formula, space group, system, functional, remark, density of states within about 0.4 eV of the Fermi energy [states/eV per atom]
hcp rhenium, P63/mmc, "neutral interstitial Re, 48-atom supercell", DFT (PBEsol), -, 0.732
γ-Nb4N3, -, "S substituting for N (site 1 of 2), 1 out of 15", DFT (PBE), -, 0.433
Al8Pd4Th, I4/mmm, -, optB86b-vdW, -, 0.344
Hf5C4N, R-3m, "neutral C interstitial, 30-atom cell", DFT (PBEsol), -, 0.205
Ti3NbO8, Cmmm, -, r2SCAN meta-GGA, "doubtful: the average over energy may be far from the value at the Fermi level itself, and can even change the other way", 0.501
ordered Ga0.6Al0.4As0.2Sb0.8, Cm, "neutral missing Sb atom (site 3 of 4), 30-atom supercell", DFT-LDA, doubtful, 0.163
Pd4Al3Ge, R3, -, PW91, -, 0.206
ordered Hf0.75Ti0.25N, Pm-3m, "Zr substituting for Ti, 1 out of 4", LAK, -, 0.328